compound; case; functional; remark; initial-state In 1s binding-energy shift (relative to its element's mean in the defect-free film) [eV]; initial-state In 1s binding-energy shift (relative to the same atom without the defect) [eV]
amorphous InGaZnO4 of low density (4.75 g/cm³); "In atom (bonded to 5 O; to 6 O without the defect; 2.72 Å from the defect) at an O vacancy holding one H (charge +1; as H on metal; the missing O was bonded to 2 In and 1 Ga; nearest metals Ga at 1.8 Å, In at 2.3 Å, In at 2.7 Å, Zn at 3.2 Å and In at 3.5 Å)"; r²SCAN; "not checked against measurements; a learned potential made the glass; without the cell's charged background, about 0.2 eV higher per unit of positive charge; with the core hole its sign may differ"; 0.16; 0.34